DFT results

MN15-L gives hexagonal TiO3 (P6_3/mmc) a density of states within about 0.2 eV of the Fermi level of 0.123 states/eV per atom.
HSE06 hybrid DFT predicts that tetragonal Cu3AlS4 (I-42m) has a density of states within about 0.2 eV of the Fermi level of 0.594 states/eV per atom.
GGA-PBEsol gives TiNbSi2As2 (P4mm) a density of states within about 0.2 eV of the Fermi level of 0.308 states/eV per atom, a shear modulus (Hill average) of 110.5 GPa, a Young's modulus (Hill average) of 266.8 GPa, an elastic constant C11 of 279.3 GPa, an elastic constant C12 of 94.75 GPa and an elastic constant C13 of 77.50 GPa.
PBEsol+SOC gives tetragonal MoZnAl2 (I-4m2) a density of states within about 0.2 eV of the Fermi level of 0.137 states/eV per atom.
BEEF-vdW gives tetragonal Ti3Pt4 (I4/mmm) a density of states within about 0.2 eV of the Fermi level of 0.862 states/eV per atom.
TM gives tetragonal Rh2LiSi2 (P4/mbm) a density of states within about 0.2 eV of the Fermi level of 0.233 states/eV per atom.
DFT-LDA gives hexagonal TaCu2 (P6/mmm) a density of states within about 0.2 eV of the Fermi level of 0.325 states/eV per atom and a mean Fermi velocity of 5.402 10⁵ m/s.
OFR2 gives monoclinic Pt2Ag5 (C2/m) a density of states within about 0.2 eV of the Fermi level of 0.324 states/eV per atom.
r2SCAN meta-GGA gives tetragonal ZrAuAg2 (I-4m2) a density of states within about 0.2 eV of the Fermi level of 0.628 states/eV per atom, a mean Fermi velocity of 4.359 10⁵ m/s, a Drude plasma energy (mean over directions) of 4.496 eV, a Drude plasma energy (in the basal plane) of 4.810 eV, a Drude plasma energy (along c) of 3.791 eV and a resistivity times mean free path, ρλ (mean over directions) of 12.29 10⁻¹⁶ Ω m².
HSE06 hybrid DFT gives monoclinic ZrAgGa (C2/m) a density of states within about 0.2 eV of the Fermi level of 0.440 states/eV per atom.
r2SCAN meta-GGA gives orthorhombic WNbC2 (Amm2) a density of states within about 0.2 eV of the Fermi level of 0.587 states/eV per atom.
TPSS predicts that trigonal Ta4Ga2CN (P-3m1) (in the Ta4Al2CN lattice) has a density of states within about 0.2 eV of the Fermi level of 0.313 states/eV per atom.
GGA-PBEsol gives NiWP2 (P63/mmc) a density of states within about 0.2 eV of the Fermi level of 0.254 states/eV per atom.
OFR2 predicts that cubic Lu4O (Pm-3m) has a density of states within about 0.2 eV of the Fermi level of 1.230 states/eV per atom.
vdW-DF2 predicts that TiNbRu3Ga (Amm2) (-1.5% uniaxial strain along [001]) has a density of states within about 0.2 eV of the Fermi level of 0.245 states/eV per atom, an energy relative to the unstrained cell of 2.332 meV/atom and a uniaxial stress, positive in tension of -2.962 GPa.
mBEEF predicts that W3Cu2 (I4/mmm) has a density of states within about 0.2 eV of the Fermi level of 0.660 states/eV per atom.
DFT-LDA predicts that SiSn (R-3m) has a density of states within about 0.2 eV of the Fermi level of 0.249 states/eV per atom and a mean Fermi velocity of 4.544 10⁵ m/s.
r2SCAN meta-GGA predicts that rhombohedral Sc2SbSe (R-3m) has a density of states within about 0.2 eV of the Fermi level of 0.479 states/eV per atom, a mean Fermi velocity of 4.957 10⁵ m/s, a Drude plasma energy (mean over directions) of 4.122 eV, a Drude plasma energy (in the basal plane) of 4.191 eV, a Drude plasma energy (along c) of 3.981 eV and a resistivity times mean free path, ρλ (mean over directions) of 16.40 10⁻¹⁶ Ω m².
v2-sregTM gives cubic MnIn (Pm-3m) (remark: not the ground state) a density of states within about 0.2 eV of the Fermi level of 0.684 states/eV per atom, a mean Fermi velocity of 4.099 10⁵ m/s, a spin polarisation near the Fermi level of -59.65 % and a largest spin moment on one atom of 3.475 μB.
BEEF-vdW predicts that monoclinic In5Sn (C2/m) has a density of states within about 0.2 eV of the Fermi level of 0.426 states/eV per atom.
r2SCAN+SOC gives CaZnAl (Imma) a density of states within about 0.2 eV of the Fermi level of 0.390 states/eV per atom.
r2SCAN meta-GGA gives IrPt3Rh4 (R-3m) (at 4.5 GPa) a density of states within about 0.2 eV of the Fermi level of 1.428 states/eV per atom.
HSE06 hybrid DFT predicts that trigonal Ti3VAl2N2 (P3m1) has a density of states within about 0.2 eV of the Fermi level of 0.389 states/eV per atom.
rSCAN gives tetragonal VPd2Au (P4/mmm) ([100] axis strained uniaxially by +0.75%) a density of states within about 0.2 eV of the Fermi level of 0.841 states/eV per atom and a mean Fermi velocity of 4.250 10⁵ m/s.